First-principles data

## gas-phase dissociative ionization e⁻ + RhCp(CO) → Rh(CO)⁺ + Cp + 2 e⁻
CCSD(T)//ωB97X-D3(BJ) results
remark: not checked against measurements; a large triples correction; a ground state's spin is unsure
thermochemical threshold at 0 K: 11.09 eV

## the gas-phase dissociative electron attachment e⁻ + CH2CN → CN⁻ + CH2, parent molecule: cyanomethyl radical
B2GP-PLYP-D3(BJ)//ωB97X-D3(BJ) results
remark: not checked against measurements
thermochemical threshold at 0 K: 2.01 eV

## gas-phase EI fragmentation TiCl₄ + e⁻ → [TiCl₃]⁺ + Cl + 2e⁻
PBE0-D3(BJ)//ωB97X-D3(BJ) results
remark: not checked against measurements
thermochemical threshold at 0 K: 12.77 eV

## gas-phase dissociative electron attachment e⁻ + AlCl(NHMe) → Al(NHMe) + Cl⁻
r²SCAN-D4//ωB97X-D3(BJ) results
remark: not checked against measurements
thermochemical threshold at 0 K: 0.09 eV

## gas-phase dissociative electron attachment e⁻ + BMeBr2 → BBr2⁻ + CH3
B2GP-PLYP-D3(BJ)//ωB97X-D3(BJ) results
remark: not checked against measurements
thermochemical threshold at 0 K: 2.89 eV

## gas-phase EI fragmentation SnCl₂(OH)₂ + e⁻ → [SnCl(OH)₂]⁺ + Cl + 2e⁻
ωB97M-V//ωB97X-D3(BJ) results
remark: not checked against measurements
thermochemical threshold at 0 K: 11.95 eV

## gas-phase dissociative electron attachment e⁻ + InMe2(CF3) → InMe(CF3)⁻ + CH3
B2GP-PLYP-D3(BJ)//ωB97X-D3(BJ) results
remark: not checked against measurements
thermochemical threshold at 0 K: 0.56 eV

## gas-phase dissociative electron attachment e⁻ + ZnEt(nPr) → ZnEt⁻ + nPr
ωB97M-V//ωB97X-D3(BJ) results
remark: not checked against measurements
thermochemical threshold at 0 K: 2.08 eV